Calculated properties

1. NASICON-type RbSn2(PO4)3: HSE calculated Eg (direct) 5.70 eV, bandgap calculated with spin–orbit coupling (SOC) 5.71 eV, calculated direct band gap with SOC 5.71 eV
2. Ca4ErO(BO3)3 in Cm: HSE (remark: 4f levels left out) calculated Eg (direct) 6.25 eV
3. F6 Li1 Pt1 Tl1 in P-31c, no. 163: HSE calculated Eg (direct) 4.18 eV, bandgap calculated with spin–orbit coupling (SOC) 4.17 eV, calculated direct band gap with SOC 4.20 eV
4. Dy1 Li2 S4 Sb1 in P2/m, no. 10: r²SCAN (remark: 4f levels left out) calculated Eg (direct) 2.10 eV, bandgap calculated with spin–orbit coupling (SOC) 1.66 eV, calculated direct band gap with SOC 2.05 eV
5. ordered Sr0.5Ca0.5S in P4/mmm, no. 123: HSE calculated Eg (direct) 3.41 eV, bandgap calculated with spin–orbit coupling (SOC) 3.37 eV
6. Mg1 O4 Te1 in Cmmm, no. 65: r²SCAN calculated Eg (direct) 1.65 eV, bandgap calculated with spin–orbit coupling (SOC) 1.66 eV
7. Am1 S2 Tl1 in R-3m, no. 166: HSE calculated Eg (direct) 2.18 eV
8. hexagonal WO3 in P6/mmm, no. 191: HSE calculated Eg (direct) 2.53 eV, bandgap calculated with spin–orbit coupling (SOC) 1.69 eV, calculated direct band gap with SOC 2.51 eV; vs measured: WO3 (P21/c): smallest direct gap 3.5 eV (direct optical gap, photoelectrochemical); WO3 (hexagonal, P6/mmm): optical gap 3.17 eV (nanostructure, hydrothermal nanosheet film grown with 20% ethanol, UV-Vis Tauc plot)